Calculated properties

Crystal & Symmetry & System & Theory & Remark & Result & experiment \\
\hline
ordered Sr0.8Ca0.2Te & #139 & - & DD-RSH-CAM & - & computed max. energy gap near EF 2.836 eV; computed highest occupied to lowest unoccupied eigenvalue gap 2.836 eV & - \\
ordered Ga0.625Al0.375P0.625As0.375 & #6 & Ga_As⁰ (site 1 of 3), 32-atom supercell & DFT-PBEsol & - & computed highest occupied to lowest unoccupied eigenvalue gap 0.000 eV & - \\
Ag3AuS2 & Ibam & (010) surface, 6.3 Å film & DFT-r2SCAN & - & CBM depth below vacuum 3.14 eV & - \\
MnFe2Pd4Ni5 & #123 & Cu_Mn, 1 in every 4 substituted & DFT-r2SCAN & - & electronic DOS in a window of about ±0.4 eV centered on the Fermi energy 0.631 states/eV per atom; spin polarization near the Fermi level -51.83 %; net spin magnetisation per cell 55.59 Bohr magnetons; maximum spin magnetic moment on a single atom 3.642 Bohr magnetons & - \\
Rh8Ni & I4/mmm & (001) surface, 5.6 Å film & DFT-r2SCAN & - & electronic DOS in a window of about ±0.2 eV centered on the Fermi energy 1.628 states/eV per atom & - \\
CaYAgS3 & #12 & P_S (next to 4 Ag and 2 Y), 1 in every 18 substituted & DFT-PBEsol & doubtful: it relaxed to a cell whose proportions differ from the given one's by over 8% & ΔE_sub 1.47 eV & - \\
Ru3CoNiAl5(110) slab & #99 & film thickness 8.3 Å & DFT-PBEsol & - & electronic DOS in a window of about ±0.2 eV centered on the Fermi energy 0.821 states/eV per atom & - \\
MgCdZnTe3 & #44 & - & HSEsol+SOC & - & computed Eg (direct) 1.736 eV; direction-averaged hole mass mh (harmonic mean) 0.276 m0 & - \\
CePd2Si2 & #139 & - & DFT-HSE06 & - & computed Eg 0.00 eV & band gap = 0 eV (a metal, no gap) \\
LiY & #65 & - & DFT-HSE06 & doubtful: the cell and its end members may not have kept one structure & ΔH_mix from the P63/mmc end members Li and Y 121.2 meV per atom & - \\
Co5Al6 & #12 & Pt_Co (14-fold site), 1 in every 15 substituted & SevenNet-0 (machine-learned potential) & - & ΔE_sub -0.69 eV & - \\
Bi2Te2Se & P21/m & - & DFT-HSE06 & - & shortest interatomic distance 2.815 Å & - \\